When ZnGaON (Pmc21, no. 26) is calculated with DFT-r2SCAN, the shear modulus μ is 66.3 GPa, the Young's modulus is 175 GPa, the Poisson's coefficient ν is 0.32, the crystallographic density D_x is 5.86 g/cm^3, the B is 160 GPa and the A^U is 0.28. When YMg4Ag (Pmma, no. 51) is calculated with DFT-r2SCAN, the shear modulus μ is 19.8 GPa, the Young's modulus is 52.4 GPa, the Poisson's coefficient ν is 0.32, the crystallographic density D_x is 3.50 g/cm^3, the B is 49.5 GPa and the A^U is 9.5. When CuScSe2 (C2/m, no. 12) is calculated with DFT-r2SCAN, the shear modulus μ is 33.9 GPa, the Young's modulus is 86.0 GPa, the Poisson's coefficient ν is 0.27, the crystallographic density D_x is 5.33 g/cm^3, the B is 60.7 GPa and the A^U is 0.37. As measured, CuScSe2 (trigonal, P-3) has a density of 5.39 g/cm³ (X-ray). We ran DFT-r2SCAN on Ti2ON (P4/mmm, no. 123) and found that its shear modulus μ is 146 GPa, its Young's modulus is 367 GPa, its Poisson's coefficient ν is 0.26, its crystallographic density D_x is 5.46 g/cm^3, its B is 255 GPa and its A^U is 0.84.